DFT results

[a collision-limit estimate on CCSD(T)//PBE0-D3(BJ)] gas-phase reaction WCl5(NH2) → WCl4(NH2) + Cl (remark: not checked against measurements): maximum possible log10 k∞ at 200 °C, k∞ in s⁻¹ = -3.0, maximum possible log10 k∞ at 300 °C, k∞ in s⁻¹ = 0.5, maximum possible log10 k∞ at 400 °C, k∞ in s⁻¹ = 2.9
[PBE0-D3(BJ)//ωB97X-D3(BJ)] vapor-phase conversion of MoO2I2 and CO to MoOI2 and CO2 via oxygen transfer (remark: the same calculation in ωB97M-V missed its lab check on transition metals' reaction enthalpies): ΔH_rxn at 298 K = 8.8 kJ/mol